Compound & System & Method & Result \\
\hline
gaseous MoSCl4⁻ & doublet, anion of: tetrachlorosulfidomolybdenum & ωB97X-D3(BJ) & Mo–S interatomic distance 2.058 Å; Mo–Cl distance (center to ligand) 2.336 Å; smallest angle between two Mo–Cl bonds at the same Mo atom 86 degrees; widest Cl–Mo–Cl angle 148 degrees; θ_Cl-Mo-S 106 degrees \\
gaseous MoSF3 & name: trifluorosulfidomolybdenum & ωB97X-D3(BJ) & Mo–S interatomic distance 2.073 Å; Mo–F distance (center to ligand) 1.839 Å; smallest angle between two Mo–F bonds at the same Mo atom 104 degrees; widest F–Mo–F angle 118 degrees; narrowest F–Mo–S angle 106 degrees; ∠(F–Mo–S)_max 119 degrees \\
gaseous MoS2⁻ & quartet, anion of: molybdenum disulfide & ωB97X-D3(BJ) & Mo–S distance (center to ligand) 2.163 Å; angle S-Mo-S 138 degrees \\